Relaxed structures from a DFT study of the gas-phase protolysis Rh(hfac)(CO)2 + N2H4 → Rh(NH2NH)(CO)2 + Hhfac; Hhfac: hexafluoroacetylacetone (enol), hfac: hexafluoroacetylacetonate

They can include metastable forms and fragments. Learned potentials proposed many of the starting structures.

The reactants' complex (7 C, 6 F, 5 H, 2 N, 4 O and 1 Rh atoms, singlet), relaxed in ωB97X-D3(BJ):
25
pbc="F F F"
Rh -0.131 1.39 -1.267
C -0.477 0.308 -2.758
O -0.661 -0.364 -3.656
C -1.332 2.659 -1.87
O -2.073 3.445 -2.236
O 1.389 0.127 -0.615
C 1.323 -1.1 -0.276
C 0.328 -1.769 0.408
H 0.427 -2.842 0.563
C -0.808 -1.099 0.966
O -1.031 0.108 0.985
C -1.876 -2.029 1.611
F -2.521 -2.723 0.65
F -2.784 -1.335 2.3
F -1.311 -2.922 2.448
C 2.571 -1.89 -0.725
F 2.684 -1.848 -2.066
F 2.542 -3.183 -0.36
F 3.682 -1.343 -0.202
N -0.693 3.02 1.197
H -0.361 3.293 2.119
H -1.294 2.21 1.32
N 0.418 2.565 0.413
H 0.946 3.38 0.12
H 1.04 1.944 0.931

An intermediate (7 C, 6 F, 5 H, 2 N, 4 O and 1 Rh atoms, singlet), relaxed in ωB97X-D3(BJ):
25
pbc="F F F"
Rh 0.028 3.178 0.29
C 0.042 4.024 -1.39
O 0.072 4.52 -2.412
C -1.323 4.329 0.92
O -2.135 5.014 1.326
O -0.586 -0.457 1.184
C -0.86 -1.571 0.703
C -0.293 -2.206 -0.416
H -0.657 -3.19 -0.699
C 0.73 -1.618 -1.181
O 1.289 -0.513 -1.044
C 1.281 -2.43 -2.385
F 0.686 -3.626 -2.55
F 2.599 -2.654 -2.227
F 1.117 -1.738 -3.527
C -1.981 -2.323 1.469
F -1.62 -2.506 2.754
F -3.114 -1.596 1.464
F -2.274 -3.531 0.957
N 1.376 1.644 0.426
H 2.369 1.83 0.512
H 1.197 0.712 -0.056
N 0.678 1.777 1.653
H 0.105 0.926 1.791
H 1.276 2.004 2.44
